First-principles data

We ran r²SCAN+rVV10 on CsH2PO4 [P21] and found that its theoretical density is 3.39 g/cm3, its energy above the convex hull of competing phases is -17 meV atom⁻¹ and its cohesive energy (E_coh) is 4.55 eV per atom. As measured, CsH2PO4 (P21/m) has a density of 3.304 g/cm³ (298 K).

When AuScO2 [R-3m] is calculated with r²SCAN+rVV10, the net magnetization is 0.0 μ_B/atom.

We ran r²SCAN+D4 on monoclinic Ga2S3 [Cc] and found that its enthalpy of formation is -0.8 eV per atom. In the lab, Ga2S3 (Cc) shows a formation enthalpy of -516.3 kJ/mol (298 K).

When Cs3Lu2Cl9 [R3m] is calculated with GGA-PBE, the net magnetization is 0.0 μ_B/atom.

We ran r²SCANh on Li2ZnS2 [P3m1] and found that its calculated band gap is 3.4 eV.

When VO2 [C2/m] is calculated with r²SCAN+U, the largest local moment is 0.81 μB, the net magnetization is 0.28 T and the min(E_non-FM) − EFM is 2 meV per magnetic atom.

We ran r2SCAN meta-GGA on orthorhombic AuEuSi [Imm2] and found that its atomic volume is 21 A^3/atom.

When orthorhombic MnF4 (manganese tetrafluoride) [Pmmn] (element: Li) is calculated with r²SCAN+U, the avg. E_bind of interstitial Li is 5.67 eV per atom, the average Li intercalation voltage is 5.67 V, the volume expansion upon Li insertion is 9.3 %, the number of Li atoms inserted per formula unit is 0.5 and the energy of the Li-filled structure relative to competing phases is 25 meV atom⁻¹.

We ran r2SCAN meta-GGA on tetragonal AlVO4 (aluminum vanadate) [I4_1md] and found that its atomic volume is 9 A^3/atom.

We ran r²SCAN+rVV10 on hexagonal RuThC6 [P6/mmm] and found that its atomic volume is 12 A^3/atom.

We ran r2SCAN meta-GGA on monoclinic FeMnBa2O5 [Cc] and found that its largest local moment is 3.59 μB, its net magnetization is 0.00 T and its min(E_non-FM) − EFM is -107.2 meV per magnetic atom.

We ran r2SCAN meta-GGA on tetragonal Rh4Mn3Sb [I4/mmm] and found that its atomic volume is 15 A^3/atom.

When orthorhombic LiBF4 (lithium tetrafluoroborate) [C222_1] is calculated with r2SCAN meta-GGA, the bulk modulus K is 4 GPa.

We ran r2SCAN meta-GGA on cubic Al2CuRu [Fm-3m] and found that its bulk modulus K is 178 GPa.

When rhombohedral Ni3Ca2Ge [R-3m] is calculated with r2SCAN meta-GGA, the atomic volume is 16 A^3/atom.

We ran r²SCAN+rVV10 on BaPb2Cl6 [P-3m1] and found that its theoretical density is 4.79 g/cm3, its energy above the convex hull of competing phases is 33 meV atom⁻¹ and its cohesive energy (E_coh) is 3.76 eV per atom.